Simulation summary

Compound & Symmetry & System & Theory & Lowest Γ-point phonon frequency excluding acoustic modes (imaginary reported as negative) [cm⁻¹] \\
\hline
NiPt & R-3m, rhombohedral & (11-20) biaxial strain, ε = +0.5% & PBEsol & 131.3 \\
GaCoPdTi & F-43m, cubic & - & PBEsol & 111.6 \\